crystal  symmetry  theory  result
CaAl2Si3O10  Cc, No. 9  DFT (r2SCAN)  C11 145 GPa; C12 26.3 GPa; C13 40.2 GPa; C22 49.0 GPa; C23 20.2 GPa; C33 68.6 GPa
Mg5Zr  C2/m  DFT (r2SCAN)  C11 70.3 GPa; C12 38.9 GPa; C13 33.0 GPa; C22 88.1 GPa; C23 11.3 GPa; C33 101 GPa
Ti2Mo6Al  C2/m  DFT (r2SCAN)  C11 309 GPa; C12 170 GPa; C13 146 GPa; C22 305 GPa; C23 151 GPa; C33 345 GPa
Y2ScAlN  P4/mmm, No. 123  DFT (r2SCAN)  C11 204 GPa; C12 32.9 GPa; C13 56.5 GPa; C33 191 GPa; C44 80.8 GPa; C66 63.3 GPa
C2H10N2O8P2Zn2  C2/c, No. 15  r2SCAN+rVV10  C46 -2.5 GPa
Ni5Cu2Zn  I4/mmm, No. 139  DFT (r2SCAN)  C11 245 GPa; C12 164 GPa; C13 166 GPa; C33 239 GPa; C44 123 GPa; C66 105 GPa
Sr2PdInO6  P2_1/c, No. 14  DFT (r2SCAN)  C11 214 GPa; C12 121 GPa; C13 119 GPa; C22 207 GPa; C23 98.0 GPa; C33 237 GPa
K4CuV5O15Cl  P4, No. 75  DFT (r2SCAN)  C16 -2.3 GPa
C2H14CuF8N2O4V2  P-1  r2SCAN+U+rVV10  C45 5.2 GPa; C46 -1.8 GPa; C56 -0.6 GPa
MgMnTeO6  P312, No. 149  r2SCAN+U  C11 322 GPa; C12 117 GPa; C13 63.5 GPa; C33 169 GPa; C44 58.4 GPa; C15 7.4 GPa
BaP10  Cmc2_1, No. 36  DFT (r2SCAN)  C44 15.5 GPa; C55 22.5 GPa; C66 9.5 GPa
MnSnGeO6  P4_2nm, No. 102  r2SCAN+U  C11 298 GPa; C12 198 GPa; C13 153 GPa; C33 501 GPa; C44 129 GPa; C66 228 GPa
HfZrAu2  P4mm, No. 99  DFT (r2SCAN)  C11 196 GPa; C12 118 GPa; C13 115 GPa; C33 213 GPa; C44 79.7 GPa; C66 92.7 GPa
Nb2Mn3Fe  C2  DFT (r2SCAN)  C46 2.8 GPa
C2/c clinoferrosilite (ferrous metasilicate)  -  r2SCAN+U  C11 173 GPa; C12 70.4 GPa; C13 60.0 GPa; C22 146 GPa; C23 79.5 GPa; C33 270 GPa
RbAlF4 (rubidium tetrafluoroaluminate)  Pmmn, No. 59  DFT (r2SCAN)  C44 24.1 GPa; C55 25.1 GPa; C66 38.0 GPa
Ca5Zn2  C2/c, No. 15  DFT (r2SCAN)  C44 13.5 GPa; C55 14.7 GPa; C66 8.1 GPa; C15 0.0 GPa; C25 0.0 GPa; C35 0.0 GPa
CaLa2Te4  I-42d, No. 122  r2SCAN+rVV10  C11 98.9 GPa; C12 23.0 GPa; C13 25.6 GPa; C33 90.9 GPa; C44 20.6 GPa; C66 22.3 GPa
YRh3B2  P6/mmm, No. 191  DFT (r2SCAN)  C11 401 GPa; C12 115 GPa; C13 171 GPa; C33 316 GPa; C44 108 GPa
SrMgAu2Ge2  P-3m1, No. 164  DFT (r2SCAN)  C11 157 GPa; C12 65.2 GPa; C13 41.6 GPa; C33 83.8 GPa; C44 26.2 GPa; C14 8.3 GPa
BaCa2MgPt  P4/mmm, No. 123  DFT (r2SCAN)  C11 69.3 GPa; C12 14.8 GPa; C13 13.9 GPa; C33 66.6 GPa; C44 12.7 GPa; C66 12.1 GPa
La3Pd3Bi4  I-43d, No. 220  r2SCAN+rVV10  C11 107 GPa; C12 60.5 GPa; C44 22.1 GPa
Sn4Bi2Sb  R-3m, No. 166  r2SCAN+rVV10  C11 84.4 GPa; C12 24.9 GPa; C13 34.7 GPa; C33 67.0 GPa; C44 37.4 GPa; C14 15.8 GPa
K2Na2P4O12·2H2O  P-1  DFT (r2SCAN)  C11 44.7 GPa; C12 14.2 GPa; C13 21.2 GPa; C22 44.0 GPa; C23 22.2 GPa; C33 48.8 GPa
BaSrCa2S4  Imma, No. 74  r2SCAN+rVV10  C11 98.3 GPa; C12 45.5 GPa; C13 21.4 GPa; C22 102 GPa; C23 21.3 GPa; C33 125 GPa
Sr6AgN  C2/m, No. 12  r2SCAN+rVV10  C44 9.1 GPa; C55 9.8 GPa; C66 7.6 GPa; C15 -0.9 GPa; C25 1.6 GPa; C35 -0.2 GPa
CaAl4Si2O10(OH)2  Cc, No. 9  DFT (r2SCAN)  C46 0.5 GPa
C9H6FeO8  P-1, No. 2  r2SCAN+rVV10  C24 2.7 GPa; C25 1.8 GPa; C26 -0.5 GPa; C34 -1.8 GPa; C35 1.7 GPa; C36 2.8 GPa
La2ScNiIr2Sn3  Amm2, No. 38  DFT (r2SCAN)  C44 46.2 GPa; C55 39.0 GPa; C66 69.7 GPa
Y6P2Te3S  C2/m, No. 12  r2SCAN+rVV10  C46 -9.7 GPa
Sr2Mg12Sn7  P-6, No. 174  DFT (r2SCAN)  C11 90.2 GPa; C12 26.4 GPa; C13 21.5 GPa; C33 91.6 GPa; C44 21.1 GPa
MnIrS3  R-3  DFT (r2SCAN)  C15 -11.2 GPa